Computed values

Crystal & Space group & System & Functional & Remark & Result \\
\hline
WAlO$_{4}$ & Cmmm, no. 65 & potassium replacing tungsten (KW), on 1 of 4 sublattice sites & rMS-RPBEl & - & density of states within about 0.4 eV of the Fermi energy 0.067 states/eV per atom \\
Zr5Pb3Se & P63/mcm & Te substituting for Se, 1 in 4 & DFT (r2SCAN) & - & density of states within about 0.4 eV of the Fermi energy 0.469 states/eV per atom \\
Zr4AuAs & P4/mcc & - & DFT (r2SCAN) & - & density of states within about 0.4 eV of the Fermi energy 0.735 states/eV per atom \\
MgNi$_{6}$Ga$_{8}$ & R$\bar{3}$, no. 148 & - & DFT (r2SCAN) & - & density of states within about 0.4 eV of the Fermi energy 0.305 states/eV per atom \\
Zr$_{5}$Si$_{2}$As & Fmmm, no. 69 & neutral nitrogen interstitial ($\mathrm{N_{i}}$), supercell of 32 atoms & DFT-PBEsol & - & density of states within about 0.4 eV of the Fermi energy 0.702 states/eV per atom \\
SbS & Cm, no. 8 & - & DFT (LDA) & doubtful & density of states within about 0.4 eV of the Fermi energy 0.161 states/eV per atom \\
AuCu2Zn & F222 & - & r²SCAN+SOC & - & density of states within about 0.4 eV of the Fermi energy 0.285 states/eV per atom \\
NiSbO$_{4}$ & I4$_{1}$md, no. 109 & - & DFT (r2SCAN) & - & density of states within about 0.4 eV of the Fermi energy 0.119 states/eV per atom; near-E$_{F}$ spin polarization 95.11 %; highest spin moment of any atom 1.034 Bohr magnetons \\
Ti$_{6}$NO & P$\bar{3}$1c, no. 163 & neutral boron interstitial ($\mathrm{B_{i}}$), supercell of 64 atoms & DFT-PBEsol & - & density of states within about 0.4 eV of the Fermi energy 0.734 states/eV per atom \\
iron monoboride & Cmcm, no. 63 & gold replacing iron (AuFe), on 1 of 12 sublattice sites & hybrid DFT (HSE06) & - & density of states within about 0.4 eV of the Fermi energy 0.212 states/eV per atom; near-E$_{F}$ spin polarization -25.28 %; cell spin magnetic moment 31.61 Bohr magnetons; highest spin moment of any atom 3.120 Bohr magnetons \\
Hf$_{2}$ZrNbN$_{4}$ & P4/mmm, no. 123 & neutral nitrogen vacancy (VN) (next to 2 Hf, 2 Nb and 2 Zr), supercell of 32 atoms & DFT (r2SCAN) & - & density of states within about 0.4 eV of the Fermi energy 0.339 states/eV per atom \\
Pd$_{2}$AuGa$_{2}$ & P4/mbm, no. 127 & - & r²SCAN+SOC & - & density of states within about 0.4 eV of the Fermi energy 0.289 states/eV per atom \\
Pd$_{5}$SnP & P4/mmm, no. 123 & germanium replacing tin (GeSn), on 1 of 4 sublattice sites & DFT-PBEsol & - & density of states within about 0.4 eV of the Fermi energy 0.404 states/eV per atom \\
Ti$_{2}$S$_{3}$Te & Pm, no. 6 & - & r²SCAN+D3(BJ) & - & density of states within about 0.4 eV of the Fermi energy 0.345 states/eV per atom \\
MgYPt$_{6}$ & P4/mmm, no. 123 & - & DFT-PBEsol & - & density of states within about 0.4 eV of the Fermi energy 0.717 states/eV per atom \\
Ba$_{3}$FeN$_{3}$ & P6$_{3}$/m, no. 176 & chlorine replacing nitrogen (ClN), on 1 of 12 sublattice sites & DFT (LDA) & - & density of states within about 0.4 eV of the Fermi energy 0.442 states/eV per atom; near-E$_{F}$ spin polarization -2.66 %; cell spin magnetic moment 0.351 Bohr magnetons; highest spin moment of any atom 2.021 Bohr magnetons \\
BaCaNi$_{4}$Ge$_{2}$ & P$\bar{6}$m2, no. 187 & copper replacing nickel (CuNi) (6-fold site), on 1 of 16 sublattice sites & DFT (r2SCAN) & - & density of states within about 0.4 eV of the Fermi energy 0.581 states/eV per atom \\
ScHf$_{5}$N$_{5}$ & P$\bar{1}$, no. 2 & selenium replacing nitrogen (SeN) (site 1 of 3), on 1 of 15 sublattice sites & BEEF-vdW & - & density of states within about 0.4 eV of the Fermi energy 0.348 states/eV per atom \\
Ti$_{2}$Ir & I4/mmm, no. 139 & neutral titanium vacancy (VTi), supercell of 27 atoms & MS-PBEl & - & density of states within about 0.4 eV of the Fermi energy 0.794 states/eV per atom \\
Ti4C2SbP & P-6m2 & Pb substituting for Sb, 1 in 4 & optB86b-vdW & - & density of states within about 0.4 eV of the Fermi energy 0.483 states/eV per atom \\
Rh$_{6}$B$_{2}$Sn$_{3}$Bi$_{2}$ & P$\bar{6}$2m, no. 189 & palladium replacing rhodium (PdRh), on 1 of 12 sublattice sites & hybrid DFT (HSE06) & - & density of states within about 0.4 eV of the Fermi energy 0.364 states/eV per atom \\
Ta$_{2}$WMo$_{3}$N$_{4}$ & P4mm, no. 99 & carbon replacing nitrogen (CN) (site 2 of 4), on 1 of 16 sublattice sites & DFT (r2SCAN) & - & density of states within about 0.4 eV of the Fermi energy 0.285 states/eV per atom \\
Ag7Al & Pmmm & Pb substituting for Ag (site 3 of 4), 1 in 28 & DFT-PBEsol & - & density of states within about 0.4 eV of the Fermi energy 0.277 states/eV per atom \\
Hf$_{3}$Zr$_{3}$RhSb$_{2}$ & P31m, no. 157 & tantalum replacing hafnium (TaHf), on 1 of 9 sublattice sites & SCAN+rVV10 & - & density of states within about 0.4 eV of the Fermi energy 0.689 states/eV per atom \\